First-principles data

## Pm-3m Pd3Sn(110) on I-42d ZnSnAs2(110)
r2SCAN+rVV10 results
shortest distance across the interface: 2.41 Å
interface dipole potential: -0.47 eV